Simulation summary

[DFT-PBEsol] Si (C2/m), (010) surface, 7.7 Å film, hydrogen-capped: surface formation energy with respect to the bulk and H2 molecules = 0.168 J m-2
[SevenNet-0 (machine-learned potential)] SiSn (Fmmm), (001)-oriented surface, d_slab = 16.4 Å, hydrogen termination: surface formation energy with respect to the bulk and H2 molecules = 0.893 J m-2
[r2SCAN+D3(BJ)-ATM] Ge3Sn (Pmm2), (110)-oriented surface, d_slab = 10.6 Å, hydrogen termination: surface formation energy with respect to the bulk and H2 molecules = 0.509 J m-2
[LAK] Ge2SiSn (Pmc21), (010)-oriented surface, d_slab = 21.3 Å, hydrogen termination (remark: doubtful: it includes the strain energy of another functional's geometry): surface formation energy with respect to the bulk and H2 molecules = 0.332 J m-2
[optB88-vdW] SnGe (P63/mmc), (10-11) surface, 10.9 Å film, hydrogen-capped (remark: doubtful: it includes the strain energy of another functional's geometry): surface formation energy with respect to the bulk and H2 molecules = 0.546 J m-2
[DFT (LDA)] GeSi5 (R32), (10-11) surface, 11.1 Å film, hydrogen-capped: surface formation energy with respect to the bulk and H2 molecules = 0.056 J m-2
[DFT (LDA)] Ge2Sn (Imma), (110)-oriented surface, d_slab = 9.9 Å, hydrogen termination (remark: doubtful: it includes the strain energy of another functional's geometry): surface formation energy with respect to the bulk and H2 molecules = 0.333 J m-2
[rMS-RPBEl] Ge (P43212), (100) surface, 14.8 Å film, hydrogen-capped (remark: doubtful: it includes the strain energy of another functional's geometry): surface formation energy with respect to the bulk and H2 molecules = 0.430 J m-2
[vdW-DF3-opt2] CGe3Si2 (I-4m2), (100)-oriented surface, d_slab = 5.5 Å, hydrogen termination (remark: doubtful: it includes the strain energy of another functional's geometry): surface formation energy with respect to the bulk and H2 molecules = -0.022 J m-2